Computed values

amorphous InGaZnO4 of low density (5.24 g/cm³), O atom (neighbours Ga at 1.79 Å (which has 4 O), Ga at 1.92 Å (5 O), In at 2.23 Å (4 O); 3.41 Å from the defect) at an O vacancy with one H 3.9 Å away (charge 0; as H on metal; the missing O was bonded to 1 In, 2 Ga and 1 Zn; the metals nearest to the vacant site are In at 2.0 Å, Zn at 2.3 Å, Zn at 2.4 Å, In at 2.6 Å and Zn at 3.5 Å) by r2SCAN meta-GGA (remark: a learned potential made the glass; it may ionize in a larger cell; this form is never the stable one in HSE06) -> net s spin on the atom (in its PAW sphere) 0.005 electrons, net p spin on the atom (in its PAW sphere) 0.032 electrons
cubic zirconium nitride [Fm-3m], uniaxial strain ⊥ (111), zero transverse strain by r2SCAN meta-GGA (remark: past the first instability in r2SCAN) -> strain energy (at 18% tensile strain) 421.8 meV/atom, strain energy (at 21% tensile strain) 554.4 meV/atom, strain energy (at 24% tensile strain) 699.6 meV/atom, strain energy (at 27% tensile strain) 856.0 meV/atom, strain energy (at 30% tensile strain) 1022.2 meV/atom, strain energy (at 33% tensile strain) 1196.7 meV/atom
protolytic elimination of HCl from SnHCl + H2 to form SnH2 in the gas phase by CCSD(T)//ωB97X-D3(BJ) (remark: the same calculation in ωB97M-V missed its lab check on activation energies; the saddle lies below the separated products; its basis overbinds saddles with such heavy atoms, so the barrier is probably too low) -> activation enthalpy at 298 K (from separated reactants, singlet path) 111.2 kJ/mol
transition state in the aqueous oxidation of the Si-H bond of Si-H at a corner of a ten-atom cage cut from silicon and capped with H, as on a (111) face (a cluster model of silicon) by peracetic acid with HF, 3 further explicit waters, etchant at 1 mol/L, its parts already together, one-step oxidation; at this point: Si-O forms, H-O forms, Si-H breaks, O-O breaks and 2 H transfers by ωB97M-V/SMD//B3LYP-D4 -> Si-H Wiberg bond order (bond to the leaving group) 0.67, intrinsic atomic orbital charge on the central Si 0.33 e, intrinsic atomic orbital charge on the leaving H -0.08 e, Si-O Wiberg bond order (forming bond) 0.38
wurtzite zinc oxide [P63mc], vacancy-N pair (VO–NO), charge +1, Cs symmetry, local vibrational mode: the 3rd highest of 3 found about its light atoms, mostly of atoms other than the defect's N, in a phonon gap by r2SCAN meta-GGA (remark: its lab check passed, but had no case like this) -> harmonic wavenumber 279 cm-1
amorphous In-Ga oxide (In:Ga = 1:5), O atom (bonded to 1 In and 2 Ga; 3.86 Å from the defect) at an O vacancy holding two H (charge +2; as one H on metal and a hydroxyl; the missing O was bonded to 1 In and 2 Ga; nearest metals Ga at 1.8 Å, Ga at 1.9 Å, In at 2.3 Å, Ga at 3.1 Å and Ga at 3.3 Å) by r2SCAN meta-GGA (remark: such values missed their lab check; a learned potential made the glass) -> quadrupole coupling C_Q of ¹⁷O 6.31 MHz, field-gradient asymmetry η 0.26
bare monoclinic HfO2(-111), one impact of a neutral 25 eV Br atom, incident along the normal, on a line that passes 0.80 Å from O 1.2 Å below the top and 1.59 Å from Hf 1.2 Å below the top, slab at 0 K, depths below the host's highest atom, negative above it by r2SCAN molecular dynamics (remark: one trajectory, not a mean) -> distance from the projectile to its nearest atom (at 1.2 fs) 3.87 Å, distance from the projectile to its nearest atom (at 9.2 fs) 3.38 Å, distance from the projectile to its nearest atom (at 17.3 fs) 2.93 Å, distance from the projectile to its nearest atom (at 25.3 fs) 2.54 Å, distance from the projectile to its nearest atom (at 33.5 fs) 2.04 Å, distance from the projectile to its nearest atom (at 43.7 fs) 1.77 Å
HfZrO4 [Pc], C on O's site next to W on Hf's site, polar orthorhombic phase, Hf and Zr in alternate (001) planes, charge -2, at a 4-fold site of O, C1 symmetry, atom: the defect's C, with 1 W, 2 Zr, 1 Hf and 4 O as neighbours by r2SCAN meta-GGA -> single-atom (Einstein) wavenumber (stiffest axis, with all other atoms held) 898 cm-1, single-atom (Einstein) wavenumber (middle axis, with all other atoms held) 629 cm-1, single-atom (Einstein) wavenumber (softest axis, with all other atoms held) 567 cm-1